Simulation summary

r2SCAN meta-GGA gives Mg4Pt3Ag [R-3m] a mean Bader basin volume (Mg) of 5.3 Å³, a mean Bader basin volume (Pt) of 28.2 Å³ and a mean Bader basin volume (Ag) of 22.4 Å³.
r2SCAN meta-GGA predicts that Y2Ni2Al3 [C2/m] has a resistivity times mean free path along worst axis of 21.8 ×10⁻¹⁶ Ω m² and a spin polarisation of current of 6 %.
r2SCAN meta-GGA predicts that MgRhCu4 [F-43m] has a plasma frequency of 4.53 eV, a rms Fermi velocity of 4.94 ×10⁵ m/s and a resistivity times mean free path of 12.2 ×10⁻¹⁶ Ω m².
r2SCAN meta-GGA predicts that Rb2BaMo2O8 [R-3m] has a bulk modulus of 38 GPa.
r2SCAN+rVV10 predicts that C14H10AgN5O3S2 [P2/c] has a volume of 10.6 Å³ per atom.
r2SCAN meta-GGA predicts that Eu3GaO6 [Cmc21] has an effective density of valence states at 300 K of 1.3e+20 per cm³, a distance to the next valence band of its spin of 0.01 eV and a distance to the valence top of the other spin of 1.01 eV.
r2SCAN meta-GGA predicts that AuBi [Cmcm] has a mean Bader basin volume (Au) of 23.5 Å³ and a mean Bader basin volume (Bi) of 25.1 Å³.
r2SCAN meta-GGA predicts that CoAl5 [I4/mcm] has a shear modulus of 56.8 GPa, a Young's modulus of 145 GPa, a Poisson ratio of 0.28, a density of 3.51 g/cm³, a hydrostatic bulk modulus of 108 GPa and a universal anisotropy index of 0.31.
r2SCAN meta-GGA gives Cu12Au3Ga [P4/mmm] a mean Bader basin volume (Cu) of 11.5 Å³, a mean Bader basin volume (Au) of 18.1 Å³ and a mean Bader basin volume (Ga) of 12.8 Å³.
r2SCAN+U predicts that Sr4FeSbO8 [Cmmm] has a mean electron mass of 29.00 electron masses.
r2SCAN meta-GGA gives SnGe2O4 [P42/mbc] a bulk modulus of 74 GPa.
r2SCAN meta-GGA predicts that Tl3BiSc2S6 [C2/m] has an energy of formation of -1.22 eV per atom.
r2SCAN meta-GGA predicts that Ag2SiF8 [C2/m] has a theoretical band gap of 0.75 eV.
r2SCAN meta-GGA predicts that Ti2MnSi3 [P63/mmc] has a mean Bader basin volume (Ti) of 10.5 Å³, a mean Bader basin volume (Mn) of 12.6 Å³ and a mean Bader basin volume (Si) of 14.9 Å³.
r2SCAN+rVV10 gives Rb2NaBP2 [C2/m] an energy above hull of 0.0 meV/atom, a cohesive energy of 3.23 eV/atom and a density of 2.57 g/cm³.
r2SCAN+rVV10 gives Cs3Cd2Br2Cl5 [I4/mmm] an electron mass (in the ab plane) of 0.36 m_e and an electron mass (along c) of 0.86 m_e.